First-principles data

We ran PBE0 on Li2MnSiO4 (Fmm2) (+1% biaxial strain in the (100) plane) and found that its largest local spin magnetic moment μ_spin is 4.503 μB.